crystal & symmetry & case & method & remark & result \\
\hline
monoclinic HfO$_2$ & - & silicon-fluorine pair (Si$_{Hf}$–F$_{i}$) & hybrid DFT (HSE06) & Si_Hf–F_i can rearrange into a lower defect; F_i can rearrange into a lower defect & E$_b$ for Si$_{Hf}^{0}$ + F$_{i}^{1-}$ ⇌ (Si$_{Hf}$-F$_{i}$)$^{1-}$ (energy cost of separating the pair) 0.84 eV \\
zinc-blende GaAs & F-43m & Si on As's site next to a vacancy of As & hybrid DFT (HSE06) & v_As can rearrange into a lower defect & E$_b$ for Si$_{As}^{1-}$ + v$_{As}^{3+}$ ⇌ (Si$_{As}$-v$_{As}$)$^{2+}$ (energy cost of separating the pair) 0.85 eV; E$_b$ for Si$_{As}^{1-}$ + v$_{As}^{1+}$ ⇌ (Si$_{As}$-v$_{As}$)$^{0}$ (energy cost of separating the pair) 0.41 eV; E$_b$ for Si$_{As}^{1-}$ + v$_{As}^{1-}$ ⇌ (Si$_{As}$-v$_{As}$)$^{2-}$ (energy cost of separating the pair) -0.12 eV \\